Calculated properties

* reaction Co(CO)2* → Co(CO)* + CO* on Co/Si-terminated CoSi(100) precovered with 8.5 SiCl per nm², in-plane cell area 1.17 nm²: harmonic transition-state theory on rev-vdW-DF2 (remark: this method missed its lab check on clean surfaces' barriers; the layer rearranges into a higher form than its reference, and a lower one may exist; the search may have missed a lower arrangement of the layer; only an estimate, as no saddle converged) log10 of the rate constant of the forward reaction in s⁻¹ at 200 °C 10.5, log10 of the rate constant of the forward reaction in s⁻¹ at 300 °C 11.0, log10 of the rate constant of the forward reaction in s⁻¹ at 400 °C 11.3, base-10 logarithm of the per-site reverse rate constant in s⁻¹ at 300 °C and unit coverages 1.7
* reaction cyclo[CH(SiH3)CHCHCHCH]* → (Cp)* + SiH3* on Si/Ti-terminated C54-TiSi2(131) (axes a < b < c): harmonic transition-state theory on rev-vdW-DF2 (remark: this method missed its lab check on barriers) log10 of the rate constant of the forward reaction in s⁻¹ at 200 °C 7.3, log10 of the rate constant of the forward reaction in s⁻¹ at 300 °C 8.4, log10 of the rate constant of the forward reaction in s⁻¹ at 400 °C 9.2, base-10 logarithm of the per-site reverse rate constant in s⁻¹ at 300 °C and unit coverages -3.0, log10 of the reaction probability per gas-surface collision at 300 °C 0.0
* reaction W((CH3)3CN)2(N(CH3)2)* → W((CH3)3CN)(N(CH3)2)* + (CH3)3CN* on W(110): harmonic transition-state theory on r2SCAN+rVV10//rev-vdW-DF2 (remark: the same calculation in rev-vdW-DF2 missed its lab check on barriers) log10 of the rate constant of the forward reaction in s⁻¹ at 200 °C 2.3, log10 of the rate constant of the forward reaction in s⁻¹ at 300 °C 4.1, log10 of the rate constant of the forward reaction in s⁻¹ at 400 °C 5.4, base-10 logarithm of the per-site reverse rate constant in s⁻¹ at 300 °C and unit coverages -8.3
* cleavage of bromine from surface-bound SiBr₂I₂, with SiBrI₂ and Br both staying adsorbed, on tetragonal WSi₂(112) terminated by silicon: harmonic transition-state theory on RPBE//rev-vdW-DF2 (remark: an adsorbate has partly split; a pose with a barely broken bond is lower) log10 of the rate constant of the forward reaction in s⁻¹ at 200 °C 12.0, log10 of the rate constant of the forward reaction in s⁻¹ at 300 °C 12.0, log10 of the rate constant of the forward reaction in s⁻¹ at 400 °C 12.1
* reaction Co(CH₃)Cl* + H* → CoCl* + CH₄* on the Al/Co-terminated CoAl(110) surface: harmonic transition-state theory on RPBE//rev-vdW-DF2 (remark: the saddle is only one stage's, and another may be higher; DFT didn't follow the whole path) base-10 logarithm of the per-site forward rate constant in s⁻¹ at 200 °C and unit coverages 9.0, base-10 logarithm of the per-site forward rate constant in s⁻¹ at 300 °C and unit coverages 9.9, base-10 logarithm of the per-site forward rate constant in s⁻¹ at 400 °C and unit coverages 10.5
* reaction RuCp2* → Ru(Cp)* + (Cp)* on Ru(0001): harmonic transition-state theory on RPBE//rev-vdW-DF2 (remark: the saddle is mainly another motion than the bond's breaking; the reactant is unbound in this method, so this means little) log10 of the rate constant of the forward reaction in s⁻¹ at 200 °C 0.2, log10 of the rate constant of the forward reaction in s⁻¹ at 300 °C 2.4, log10 of the rate constant of the forward reaction in s⁻¹ at 400 °C 4.0
* the reaction CH3N(C)CH2CNCH3* → CH3N(C)CH2CNCH2* + H* on Ni(111): harmonic transition-state theory on r2SCAN+rVV10//rev-vdW-DF2 (remark: the same calculation in rev-vdW-DF2 missed its lab check on barriers) log10 of the rate constant of the forward reaction in s⁻¹ at 200 °C 1.6, log10 of the rate constant of the forward reaction in s⁻¹ at 300 °C 3.5, log10 of the rate constant of the forward reaction in s⁻¹ at 400 °C 4.9, base-10 logarithm of the per-site reverse rate constant in s⁻¹ at 300 °C and unit coverages 7.2
* decomposition of surface-bound CH₃CN to surface-bound CH₃C and nitrogen adatom on Ir(111): harmonic transition-state theory on rev-vdW-DF2 (remark: this method missed its lab check on barriers) log10 of the rate constant of the forward reaction in s⁻¹ at 200 °C 4.3, log10 of the rate constant of the forward reaction in s⁻¹ at 300 °C 5.9, log10 of the rate constant of the forward reaction in s⁻¹ at 400 °C 7.1, base-10 logarithm of the per-site reverse rate constant in s⁻¹ at 300 °C and unit coverages -2.1, log10 of the reaction probability per gas-surface collision at 300 °C -0.2
* CH₂C(C)O + O → CHC(C)O + OH reaction with all species adsorbed on Mo(321): harmonic transition-state theory on rev-vdW-DF2 (remark: this method missed its lab check on barriers) base-10 logarithm of the per-site forward rate constant in s⁻¹ at 200 °C and unit coverages 0.4, base-10 logarithm of the per-site forward rate constant in s⁻¹ at 300 °C and unit coverages 2.5, base-10 logarithm of the per-site forward rate constant in s⁻¹ at 400 °C and unit coverages 4.1, base-10 logarithm of the per-site reverse rate constant in s⁻¹ at 300 °C and unit coverages 4.9
* dissociation of SiH₂Br₂* into SiHBr₂* and H* on Si-terminated hexagonal MoSi₂(101̄1): harmonic transition-state theory on r2SCAN+rVV10//rev-vdW-DF2 (remark: the same calculation in rev-vdW-DF2 missed its lab check on barriers; the saddle is mainly another motion than the bond's breaking; further bonds break past the saddle) log10 of the rate constant of the forward reaction in s⁻¹ at 200 °C 9.7, log10 of the rate constant of the forward reaction in s⁻¹ at 300 °C 10.1, log10 of the rate constant of the forward reaction in s⁻¹ at 400 °C 10.4, log10 of the reaction probability per gas-surface collision at 300 °C -2.2
* surface reaction Sc(CH₃NC(CH₃)NCH₂)(ads) → Sc(ads) + CH₃NC(CH₃)NCH₂(ads) on Al₃Sc(111), Al/Sc-terminated: harmonic transition-state theory on optB88-vdW//rev-vdW-DF2 (remark: the same calculation in rev-vdW-DF2 missed its lab check on barriers; no saddle was found on the path) log10 of the rate constant of the forward reaction in s⁻¹ at 200 °C 0.9, log10 of the rate constant of the forward reaction in s⁻¹ at 300 °C 2.9, log10 of the rate constant of the forward reaction in s⁻¹ at 400 °C 4.4, base-10 logarithm of the per-site reverse rate constant in s⁻¹ at 300 °C and unit coverages 10.7
* reaction Al(CH3CH(CH3)O)(N(CH3)2)2* → Al(N(CH3)2)2* + CH3CH(CH3)O* on Al-terminated γ-TiAl(110): harmonic transition-state theory on RPBE//rev-vdW-DF2 log10 of the rate constant of the forward reaction in s⁻¹ at 200 °C 7.1, log10 of the rate constant of the forward reaction in s⁻¹ at 300 °C 8.2, log10 of the rate constant of the forward reaction in s⁻¹ at 400 °C 9.1, base-10 logarithm of the per-site reverse rate constant in s⁻¹ at 300 °C and unit coverages 5.0, log10 of the reaction probability per gas-surface collision at 300 °C -2.9
* BN(a) → B(a) + N(a) dissociation step on the Rh(111) facet: harmonic transition-state theory on optB88-vdW//rev-vdW-DF2 (remark: the same calculation in rev-vdW-DF2 missed its lab check on barriers) log10 of the rate constant of the forward reaction in s⁻¹ at 200 °C 0.5, log10 of the rate constant of the forward reaction in s⁻¹ at 300 °C 2.6, log10 of the rate constant of the forward reaction in s⁻¹ at 400 °C 4.2, base-10 logarithm of the per-site reverse rate constant in s⁻¹ at 300 °C and unit coverages 1.2
* *SiH₃N(C(CH₃)(NCH₃))(CH₃) → *SiH₂N(C(CH₃)(NCH₃))(CH₃) + *H on δ-Ni₂Si(100) (Ni-term., b < a < c): harmonic transition-state theory on optB88-vdW//rev-vdW-DF2 (remark: the same calculation in rev-vdW-DF2 missed its lab check on barriers; it probably has a faster way to split) log10 of the rate constant of the forward reaction in s⁻¹ at 200 °C 13.0, log10 of the rate constant of the forward reaction in s⁻¹ at 300 °C 13.1, log10 of the rate constant of the forward reaction in s⁻¹ at 400 °C 13.1, base-10 logarithm of the per-site reverse rate constant in s⁻¹ at 300 °C and unit coverages 11.9, log10 of the reaction probability per gas-surface collision at 300 °C 0.0
* decomposition of adsorbed SiH₄ to adsorbed SiH₃ and adsorbed H on silicon-terminated TiSi(210) (indexed with b < c < a): harmonic transition-state theory on optB88-vdW//rev-vdW-DF2 (remark: the same calculation in rev-vdW-DF2 missed its lab check on barriers) log10 of the rate constant of the forward reaction in s⁻¹ at 200 °C 10.9, log10 of the rate constant of the forward reaction in s⁻¹ at 300 °C 11.4, log10 of the rate constant of the forward reaction in s⁻¹ at 400 °C 11.7, base-10 logarithm of the per-site reverse rate constant in s⁻¹ at 300 °C and unit coverages 10.9, log10 of the reaction probability per gas-surface collision at 300 °C 0.0
* the reaction SiI3N(C(CH3)(NCH3))(CH3)* → SiI2N(C(CH3)(NCH3))(CH3)* + I* on Ru/Si-terminated CsCl-type RuSi(110): harmonic transition-state theory on rev-vdW-DF2 (remark: this method missed its lab check on barriers; a lower, chelated state may have been missed) log10 of the rate constant of the forward reaction in s⁻¹ at 200 °C 11.6, log10 of the rate constant of the forward reaction in s⁻¹ at 300 °C 11.7, log10 of the rate constant of the forward reaction in s⁻¹ at 400 °C 11.8
* CH₂NC(CH₃)NC + O → CHNC(CH₃)NC + OH reaction with all species adsorbed on Co(0001): harmonic transition-state theory on r2SCAN+rVV10//rev-vdW-DF2 (remark: the same calculation in rev-vdW-DF2 missed its lab check on barriers; its magnetic state may differ from rev-vdW-DF2's) base-10 logarithm of the per-site forward rate constant in s⁻¹ at 200 °C and unit coverages 3.7, base-10 logarithm of the per-site forward rate constant in s⁻¹ at 300 °C and unit coverages 5.4, base-10 logarithm of the per-site forward rate constant in s⁻¹ at 400 °C and unit coverages 6.6, base-10 logarithm of the per-site reverse rate constant in s⁻¹ at 300 °C and unit coverages 6.2
* Ir–CH₂CCH₂ bond cleavage in adsorbed Ir(CH₂CCH₂) to give adsorbed fragments on Si-terminated IrSi(011) (lattice constants b < a < c): harmonic transition-state theory on r2SCAN+rVV10//rev-vdW-DF2 (remark: the same calculation in rev-vdW-DF2 missed its lab check on barriers; DFT didn't follow the whole path) log10 of the rate constant of the forward reaction in s⁻¹ at 200 °C 1.7, log10 of the rate constant of the forward reaction in s⁻¹ at 300 °C 3.7, log10 of the rate constant of the forward reaction in s⁻¹ at 400 °C 5.0, base-10 logarithm of the per-site reverse rate constant in s⁻¹ at 300 °C and unit coverages 8.3
* the reaction CHOH* → COH* + H* on Al/Ni-terminated NiAl(110): harmonic transition-state theory on r2SCAN+rVV10//rev-vdW-DF2 (remark: the same calculation in rev-vdW-DF2 missed its lab check on barriers) log10 of the rate constant of the forward reaction in s⁻¹ at 200 °C 7.4, log10 of the rate constant of the forward reaction in s⁻¹ at 300 °C 8.6, log10 of the rate constant of the forward reaction in s⁻¹ at 400 °C 9.4, base-10 logarithm of the per-site reverse rate constant in s⁻¹ at 300 °C and unit coverages 6.0
* formation of CH₂NH* and H* from CH₂NH₂* on the Mo/N-terminated β-Mo₂N(001) slab: harmonic transition-state theory on optB88-vdW//rev-vdW-DF2 (remark: the same calculation in rev-vdW-DF2 missed its lab check on barriers; the program warned about an electronic state) log10 of the rate constant of the forward reaction in s⁻¹ at 200 °C 3.3, log10 of the rate constant of the forward reaction in s⁻¹ at 300 °C 4.9, log10 of the rate constant of the forward reaction in s⁻¹ at 400 °C 6.1
* reaction TiHCpCl2* + H* → TiCpCl2* + H2* on Al-terminated Al3Ti(110): harmonic transition-state theory on rev-vdW-DF2 (remark: this method missed its lab check on barriers; no saddle, and the path may rise further) base-10 logarithm of the per-site forward rate constant in s⁻¹ at 200 °C and unit coverages 4.5, base-10 logarithm of the per-site forward rate constant in s⁻¹ at 300 °C and unit coverages 5.9, base-10 logarithm of the per-site forward rate constant in s⁻¹ at 400 °C and unit coverages 6.9, base-10 logarithm of the per-site reverse rate constant in s⁻¹ at 300 °C and unit coverages 5.5
* reaction Cu(acac)2* → Cu(CH3C(O)CHC(CH2)O)(acac)* + H* on Al-terminated θ-CuAl2(001) precovered with 1.6 acac per nm², 1.83 nm² cell, acac: acetylacetonate: harmonic transition-state theory on RPBE//rev-vdW-DF2 (remark: the surface itself rearranges; the layer rearranges into a higher form than its reference, and a lower one may exist; it may split as it lands; may be too fast, as any rise to the separated fragments isn't counted) log10 of the rate constant of the forward reaction in s⁻¹ at 200 °C -0.9, log10 of the rate constant of the forward reaction in s⁻¹ at 300 °C 1.4, log10 of the rate constant of the forward reaction in s⁻¹ at 400 °C 3.0
* reaction Hf(N(CH3)2)2N* + H* → Hf(N(CH3)2)N* + HN(CH3)2* on Hf/N-terminated HfN(100): harmonic transition-state theory on rev-vdW-DF2 (remark: this method missed its lab check on barriers; the program warned about an electronic state; the saddle is only one stage's, and another may be higher; a much lower path may exist; DFT didn't follow the whole path) base-10 logarithm of the per-site forward rate constant in s⁻¹ at 200 °C and unit coverages -12.9, base-10 logarithm of the per-site forward rate constant in s⁻¹ at 300 °C and unit coverages -8.3, base-10 logarithm of the per-site forward rate constant in s⁻¹ at 400 °C and unit coverages -5.2, base-10 logarithm of the per-site reverse rate constant in s⁻¹ at 300 °C and unit coverages 5.7
* elementary step CHNH* + * → HCN* + H* on RuAl(100) with Al termination: harmonic transition-state theory on r2SCAN+rVV10//rev-vdW-DF2 (remark: the same calculation in rev-vdW-DF2 missed its lab check on barriers; a much lower path may exist) log10 of the rate constant of the forward reaction in s⁻¹ at 200 °C -4.0, log10 of the rate constant of the forward reaction in s⁻¹ at 300 °C -1.0, log10 of the rate constant of the forward reaction in s⁻¹ at 400 °C 1.1, base-10 logarithm of the per-site reverse rate constant in s⁻¹ at 300 °C and unit coverages 1.4
* the reaction cyclo[C(O)CHCHCHCHCHCHCH]* → cyclo[C(O)CCHCHCHCHCHCH]* + H* on Cu(111): harmonic transition-state theory on optB88-vdW//rev-vdW-DF2 (remark: the same calculation in rev-vdW-DF2 missed its lab check on barriers) log10 of the rate constant of the forward reaction in s⁻¹ at 200 °C 0.1, log10 of the rate constant of the forward reaction in s⁻¹ at 300 °C 2.5, log10 of the rate constant of the forward reaction in s⁻¹ at 400 °C 4.1, base-10 logarithm of the per-site reverse rate constant in s⁻¹ at 300 °C and unit coverages 8.2